Computed values

InPdSb [No. 69] was studied in GGA-PBEsol, where its bulk modulus B$_{0}$ equals 98 GPa.
Within GGA-PBEsol, MoW$_{4}$Ta [No. 164] is found to have a bulk modulus B$_{0}$ of 298 GPa.